Calculated properties

DFT-PBE predicts that ordered W0.5Mo0.5Co3 (P-6m2) (-0.8% equibiaxial strain in (11-20)) has a lattice constant a of 5.080 Å, a lattice constant c of 4.055 Å, a density of 11.53 g/cm³, a mean distance to the nearest neighbour of 2.484 Å, a shortest distance from Co to its first shell of neighbours of 2.462 Å and a longest distance from Co to its first shell of neighbours of 2.650 Å.
rev-vdW-DF2 predicts that PbHgSe2 (P-6m2) has a volume of 36.1 Å³ per atom.
DFT-r2SCAN predicts that delafossite CuTaN2 (R-3m) (-0.8% biaxial strain in the (10-10) plane) has a hole mass (harmonic mean over directions) of 0.342 m_e, an energy relative to the unstrained cell of 2.814 meV/atom and a mean in-plane stress, positive in tension of -4.224 GPa.
DFT-PBE gives ZrNiGe2Si2 (C2) a calculated band gap of 0.00 eV.